DFT results

[PET-MAD-S 1.6 (machine-learned potential)] Sr2HfTiO6 [Fm-3m] (remark: doubtful: the cell and its end members may not have kept one structure): energy of mixing from SrTiO3 and SrHfO3 in the Pm-3m structure = 3.548 meV/atom